Calculated properties

According to DFT-HSE06, the Cs2TcF6 (11-20) surface in P-3m1 (slab thickness = 9.3 Å) has a theoretical band gap of 0.0 eV.